Simulation summary

## low-density amorphous InGaZnO4 (4.75 g/cm³), Ga atom (neighbours O at 1.81, 1.82 and 1.83 Å; nearest metal In at 3.14 Å; 1.89 Å from the defect) at an O vacancy (charge +1; the missing O was bonded to 2 In and 1 Ga; nearest metals Ga at 1.9 Å, In at 2.0 Å, In at 2.5 Å, Ga at 3.3 Å and In at 3.7 Å)
LAK on r2SCAN geometries results
remark: a learned potential made the glass; this form is never the stable one in HSE06
local s spin magnetization inside the PAW sphere: 0.025 electrons
p spin population ρp inside the atom's PAW sphere: 0.050 electrons
d component of the site-projected spin magnetisation (PAW sphere): 0.013 electrons